| Crystal | Symmetry | System | Theory | Result |
|---|---|---|---|---|
| Ge3Si6C | Imm2 | - | PBEsol | DOS within ~0.2 eV of EF 0.050 states/eV per atom |
| TaCr3S8 | R-3m | two-up, one-down spin sequence | PBEsol+SOC | DOS within ~0.4 eV of EF 0.613 states/eV per atom; largest atomic spin magnetic moment 2.212 μ_B; magnitude of the largest atomic orbital magnetic moment 0.029 μ_B; ΔE relative to the FM-initialised state 37.47 meV per Cr atom |
| FePd4Ni4 | C2/m | (100) in-plane biaxial strain of +2%, no out-of-plane cell relaxation | r²SCAN | DOS within ~0.2 eV of EF 0.908 states/eV per atom; near-EF spin polarization -76.05 %; largest atomic spin magnetic moment 3.499 μ_B; strain-induced change in total energy 13.27 meV atom⁻¹; average in-plane normal stress (+ tensile, − compressive) 7.862 GPa |
| LiTiRhSn | F-43m | fixed LiZrRhSn cell | HSE06 | calculated Eg 1.45 eV |
| Mg3HfTi2Ag6 | Cmmm | ε_[100] = -2%, uniaxial | r²SCAN | magnetic moment 0.28 μB per atom |
| Ir2Rh3Ag | P3m1 | ε_[0001] = +0.75%, uniaxial | PET-MAD-S 1.6 (machine-learned potential) | strain-induced change in total energy 0.781 meV atom⁻¹; uniaxial stress (tension positive) 2.370 GPa |
| RbKCu4Cl4I2 | Pm | +3% biaxial strain in the (100) plane | r2SCAN0 | calculated Eg (direct) 4.382 eV |
| Nb6FeSn2 | P-62m | - | r²SCAN | DOS within ~0.2 eV of EF 0.704 states/eV per atom |